PBEsol predicts that Hf2Ag (I4/mmm) (remark: doubtful: it includes the strain energy of another functional's geometry) has a ΔHf of -0.13 eV atom⁻¹. PET-OMat-S (machine-learned potential) predicts that TiWGe2Si2 (F222) has a ΔHf of -0.27 eV atom⁻¹. PBEsol predicts that Cs4Br3Cl (Im-3m) has a ΔHf of -1.92 eV atom⁻¹. PET-MAD-S 1.6 (machine-learned potential) predicts that VMoN2 (P-6m2) has a ΔHf of -0.94 eV atom⁻¹. Experiment gives ScN (Fm-3m) a formation enthalpy of -75 kcal/mol (298 K). LDA gives B1 ScN a ΔHf of -2.30 eV atom⁻¹. SCAN predicts that Al6As2PSb3 (Cm) has a ΔHf of -0.37 eV atom⁻¹. PBE gives a freestanding sheet of Ga2SeS (P-3m1) (number of layers: 1) (remark: doubtful: it includes the strain energy of another functional's geometry) a ΔHf of -0.61 eV atom⁻¹. When Rb2PtCl6 (Fm-3m) is measured, the formation enthalpy is -1245.6 kJ/mol (298 K). PBE predicts that vacancy-ordered double perovskite Rb2PtCl6 has a ΔHf of -1.33 eV atom⁻¹. rVV10 predicts that a freestanding sheet of CdSn5O6 (Pmm2) (number of layers: 1) has a ΔHf of -1.22 eV atom⁻¹. SevenNet-0+D3(BJ) (machine-learned potential) gives a freestanding sheet of delta-GaSe (number of layers: 1) a ΔHf of -0.52 eV atom⁻¹. LDA gives a freestanding sheet of GeSb2SeTe3 (R3m) (number of layers: 1) (remark: doubtful: it includes the strain energy of another functional's geometry) a ΔHf of -0.06 eV atom⁻¹. PBEsol predicts that Cu2InAlO4 (P-3m1) has a ΔHf of -1.57 eV atom⁻¹. AM05 gives Ba2TiRuO6 (P4/mmm) (remark: doubtful: it includes the strain energy of another functional's geometry) a ΔHf of -2.42 eV atom⁻¹. PBE predicts that HfZrSO3 (Amm2) has a ΔHf of -2.85 eV atom⁻¹. LDA gives TiRuV2O6 (R3) (remark: doubtful: it includes the strain energy of another functional's geometry) a ΔHf of -2.43 eV atom⁻¹. PBEsol+D3 gives beta-InGaO3 (remark: doubtful: it includes the strain energy of another functional's geometry) a ΔHf of -1.83 eV atom⁻¹. PBE gives MgIn2Sn (Cmmm) a ΔHf of -0.04 eV atom⁻¹. MACE-MPA-0+D3(BJ) (machine-learned potential) gives Mg2Zn3Cd3O8 (Pm) a ΔHf of -1.70 eV atom⁻¹. r2SCAN+D3(BJ) gives Tl3Al2GaSe5Te (Cm) a ΔHf of -0.52 eV atom⁻¹. In the lab, SiC (F-43m) shows a formation enthalpy of -65.3 kJ/mol (cubic, beta, 298.15 K). PBE gives beta-SiC a ΔHf of -0.27 eV atom⁻¹. SevenNet-l3i5 (machine-learned potential) predicts that Al3InPAs3 (Amm2) has a ΔHf of -0.45 eV atom⁻¹. When NaNbO3 (Pbcm) is measured, the formation enthalpy is -1315.9 kJ/mol, or -2.7277 eV/atom (298 K). r2SCAN+D3(BJ) gives ilmenite-type NaNbO3 a ΔHf of -2.76 eV atom⁻¹. BLYP gives PtPdGe2 (Pmc2_1) (remark: doubtful: it includes the strain energy of another functional's geometry) a ΔHf of -0.20 eV atom⁻¹. PBEsol predicts that Fe2PtPd (Pmmm) has a ΔHf of -0.12 eV atom⁻¹.